Computed values

With PET-OMat-S (machine-learned potential), we obtain for tetragonal BaFe2PAs (I4mm) (-1.5% [100] uniaxial strain) (remark: without LO-TO splitting) an ω_max(Γ) of 405 cm⁻¹.